{"compound": "hexagonal chromium disilicide", "system": "neutral point defect Si_Cr, 27-site supercell, μ_Cr at the Cr-rich limit", "method": "PBEsol", "remark": "doubtful: it includes the strain energy of another functional's geometry", "ΔEf [eV]": 5.21}
{"compound": "trigonal In2AlP3 (indium aluminum phosphide)", "space_group": "P-3m1, no. 164", "system": "neutral point defect V_P (next to 3 Al and 3 In), supercell size: 24 atoms, reference: pure elements", "method": "PBEsol", "ΔEf [eV]": 0.46}
{"compound": "monoclinic InGa2As3 (indium gallium arsenide)", "space_group": "Cm, no. 8", "system": "neutral point defect V_As (next to 3 Ga and 1 In), supercell size: 30 atoms, reference: pure elements", "method": "revPBE+D3", "remark": "doubtful: it includes the strain energy of another functional's geometry", "ΔEf [eV]": 2.45}
{"compound": "tetragonal In3GaAl2Sb6 (indium gallium aluminum antimonide)", "space_group": "P-4m2, no. 115", "system": "neutral point defect V_Sb (site 3 of 3), supercell size: 24 atoms, reference: pure elements", "method": "SevenNet-l3i5 (machine-learned potential)", "ΔEf [eV]": 2.23}
{"compound": "monoclinic ScInAl2N4 (scandium indium aluminum nitride)", "space_group": "P2/m, no. 10", "system": "neutral point defect In_Al (site 1 of 2), supercell size: 32 atoms, reference: pure elements", "method": "PBE", "ΔEf [eV]": 3.80}
{"compound": "Sn2S3Te", "space_group": "P3m1", "system": "neutral S vacancy (site 1 of 3), 24-atom cell, from the pure elements", "method": "PBE+D3(BJ)", "ΔEf [eV]": 1.88}
{"compound": "trigonal Mo2STe3", "space_group": "P3m1, no. 156", "system": "neutral point defect V_S, supercell size: 24 atoms, reference: pure elements", "method": "rev-vdW-DF2", "ΔEf [eV]": 3.65}
{"compound": "SrCu4As2", "space_group": "R-3m", "system": "neutral Sr vacancy, 28-atom cell, from the pure elements", "method": "PET-OMat-S (machine-learned potential)", "ΔEf [eV]": 2.70}
{"compound": "trigonal carborundum", "space_group": "P3m1, no. 156", "system": "neutral point defect V_C (site 1 of 5), 40-site supercell, μ_Si at the Si-rich limit", "method": "PBEsol", "ΔEf [eV]": 3.49}
{"compound": "orthorhombic NbPt2Si3 (niobium platinum silicide)", "space_group": "Pmc2_1, no. 26", "system": "neutral point defect V_Si (next to 1 Nb, 5 Pt and 2 Si), supercell size: 24 atoms, reference: pure elements", "method": "PBEsol", "ΔEf [eV]": 3.11}
{"compound": "cubic strontium boride", "space_group": "Pm-3m, no. 221", "system": "neutral point defect V_B, 56-site supercell, μ_B at the B-rich limit", "method": "PET-OMat-S+D3(BJ) (machine-learned potential)", "ΔEf [eV]": 4.55}
{"compound": "HfTiGe2O8", "space_group": "Immm", "system": "neutral O vacancy (next to 2 Ge and 1 Ti), 36-atom cell, from the pure elements", "method": "PBEsol", "remark": "doubtful: it includes the strain energy of another functional's geometry", "ΔEf [eV]": 4.15}
{"compound": "Ba2LaTaO6", "space_group": "C2/m", "system": "neutral Ta interstitial, 30-atom cell, from the pure elements", "method": "MACE-MPA-0 (machine-learned potential)", "ΔEf [eV]": 7.19}
{"compound": "tetragonal diplatinum silicide", "system": "neutral point defect V_Pt, 24-site supercell, μ_Pt at the Pt-rich limit", "method": "PBE", "remark": "doubtful: it includes the strain energy of another functional's geometry", "ΔEf [eV]": 1.52}
{"compound": "NiPS3", "space_group": "C2/m", "system": "neutral P vacancy, 30-atom cell, from the pure elements", "method": "rev-vdW-DF2", "ΔEf [eV]": 0.66}
{"compound": "C15 TaV2", "system": "neutral point defect Va_V, 24-site supercell, μ_V at the V-rich limit", "method": "MACE-MPA-0 (machine-learned potential)", "ΔEf [eV]": 2.84}
{"compound": "monoclinic InScN2 (indium scandium nitride)", "space_group": "Cm, no. 8", "system": "neutral point defect V_N (site 3 of 6), supercell size: 36 atoms, reference: pure elements", "method": "r²SCAN", "ΔEf [eV]": 2.68}
{"compound": "monoclinic Pb5S4Se", "space_group": "C2/m, no. 12", "system": "neutral point defect V_Pb (next to 5 S and 1 Se), supercell size: 30 atoms, reference: pure elements", "method": "r²SCAN", "remark": "doubtful: it includes the strain energy of another functional's geometry", "ΔEf [eV]": 2.41}
{"compound": "trigonal In3Ga3As5Sb", "space_group": "P3m1, no. 156", "system": "neutral point defect V_As (site 2 of 5), supercell size: 48 atoms, reference: pure elements", "method": "PBEsol", "ΔEf [eV]": 2.54}
{"compound": "niobium(IV) sulfide", "system": "neutral point defect V_Nb in a sheet, 36-site supercell, μ_S at the S-rich limit", "method": "SevenNet-0 (machine-learned potential)", "ΔEf [eV]": 1.37}
{"compound": "CdInAlO4", "space_group": "Cm", "system": "neutral Al-on-In antisite, under -1.6% of biaxial strain in the (11-20) plane (on the ordered crystal's own axes), 28-atom cell, from the pure elements", "method": "LDA", "remark": "doubtful: it includes the strain energy of another functional's geometry", "ΔEf [eV]": -2.55}
{"compound": "RuFeS4", "space_group": "P2/m", "system": "neutral Fe-on-Ru antisite, under +1.5% of biaxial strain in the (010) plane (on the ordered crystal's own axes), 24-atom cell, from the pure elements", "method": "PET-OMat-S (machine-learned potential)", "ΔEf [eV]": 0.01}
{"compound": "zinc-blende AlAs", "space_group": "F-43m", "system": "neutral As vacancy, 32-atom cell, Al-rich", "method": "PBE", "ΔEf [eV]": 3.22}
{"compound": "rhombohedral ZnCdSe2 (zinc cadmium selenide)", "space_group": "R3m, no. 160", "system": "neutral point defect V_Cd, supercell size: 28 atoms, reference: pure elements", "method": "PET-OMat-S (machine-learned potential)", "ΔEf [eV]": 3.00}